According to rev-vdW-DF2, P on Se's site beside a vacancy of Se across the layer in free-standing monolayer 2H-WSe2 has a favored charge state with the Fermi energy at the gap centre of -1 e.